First-principles data

Fe2Co2Al (0001) surface in R-3m, #166; r2SCAN; work function Φ: 4.14 eV
Hf2Fe7 (001) surface in C2/m, #12; r2SCAN; work function Φ: 4.57 eV
HoMo6Se8 in R-3, (10-11) surface; r2SCAN; work function Φ: 4.77 eV
Cr2GaN (10-10) surface in P63/mmc, #194; r2SCAN; work function Φ: 4.15 eV
Ti3SnC2 in P63/mmc, (10-12) surface; LDA; work function Φ: 3.76 eV
Y3Ge7 (151) surface in Cmmm, #65; r2SCAN; work function Φ: 3.84 eV
Y2IrGe2 (001) surface in C2/m, #12; r2SCAN; work function Φ: 3.46 eV
TaRhSi (210) surface in Pnma, #62; r2SCAN; work function Φ: 4.66 eV